compound	symmetry	method	remark	result
C16H12N8Se2	P-1, no. 2	HSE06+D3	-	calculated energy band gap 2.84 eV
Cu2Ge3	P63/mmc	DFT-PBEsol	without LO-TO splitting	highest-frequency Γ mode without LO–TO splitting 230 cm^-1